| compound | symmetry | case | method | remark | result |
|---|---|---|---|---|---|
| BN | F-43m | In on B's site, neutral | HSE | from a small supercell, whose images affect the defect strongly | isotropic on-site force constant of In 42.1 eV/Å² |
| 4H-carborundum | P6_3mc | In-on-Si substitution, 4H polytype, hexagonal (h) Si site, charge -1 | r²SCAN | - | on-site spring constant k_min of indium in the most compliant direction 20.5 eV/Å²; In self-force constant in the principal direction of intermediate stiffness 21.1 eV/Å²; largest eigenvalue of the on-site force-constant matrix of In 21.1 eV/Å² |
| IGZO | R3m | ordered model | GGA-PBEsol | - | on-site spring constant k_min of indium in the most compliant direction 9.6 eV/Å²; In self-force constant in the principal direction of intermediate stiffness 18.4 eV/Å²; largest eigenvalue of the on-site force-constant matrix of In 18.4 eV/Å² |
| diamond-cubic germanium | Fd-3m | In at a substitutional site, charge -1 | GGA-PBEsol | the host's gap nearly or wholly closes in this functional | isotropic on-site force constant of In 9.8 eV/Å² |
| m-hafnium dioxide | - | In-on-Hf substitution, charge -1 | r²SCAN | - | on-site spring constant k_min of indium in the most compliant direction 15.0 eV/Å²; In self-force constant in the principal direction of intermediate stiffness 17.9 eV/Å²; largest eigenvalue of the on-site force-constant matrix of In 19.8 eV/Å² |